Cd4STeSe2 (Pc) by HSE => density 5.393 g/cm³, mean distance to the nearest neighbour 2.618 Å, lattice constant a 7.136 Å, lattice constant b 7.572 Å, lattice constant c 11.29 Å, β of the conventional cell 129.2 °
MgBeGe2As4 (I-4, No. 82) by r²SCAN => density 4.473 g/cm³, mean distance to the nearest neighbour 2.369 Å, lattice constant a 5.636 Å, lattice constant c 11.18 Å, mean distance from the Ge site to its 4 nearest neighbours 2.449 Å
CaInAlCl4F2 (C2) by r²SCAN => density 2.702 g/cm³, mean distance to the nearest neighbour 2.234 Å, lattice constant a 5.885 Å, lattice constant b 11.22 Å, lattice constant c 6.854 Å, β of the conventional cell 101.0 °
ordered Cs0.5K0.5BeBr3 (Cm, No. 8) by HSE => density 3.224 g/cm³, mean distance to the nearest neighbour 2.429 Å, lattice constant a 14.92 Å, lattice constant b 7.479 Å, lattice constant c 6.181 Å, β of the conventional cell 90.04 °
SrGaTaS5 (C2/c) by r²SCAN => density 4.418 g/cm³, mean distance to the nearest neighbour 2.383 Å, lattice constant a 8.257 Å, lattice constant b 10.93 Å, lattice constant c 9.056 Å, β of the conventional cell 113.4 °
Rb2ZnSnTe4 (I-42m, No. 121) by HSE => density 4.934 g/cm³, mean distance to the nearest neighbour 2.958 Å, lattice constant a 8.958 Å, lattice constant c 7.259 Å, mean distance from the Sn site to its 4 nearest neighbours 2.764 Å
TiMoCN (I-4m2, No. 119) by r²SCAN => density 7.081 g/cm³, mean distance to the nearest neighbour 2.119 Å, lattice constant a 4.306 Å, lattice constant c 8.592 Å, mean distance from the Mo site to its 6 nearest neighbours 2.165 Å
RbKNaTiOF5 (Imm2) by r²SCAN => density 3.447 g/cm³, mean distance to the nearest neighbour 2.132 Å, lattice constant a 5.911 Å, lattice constant b 5.927 Å, lattice constant c 8.425 Å, mean distance from K to its 12 nearest neighbours 2.973 Å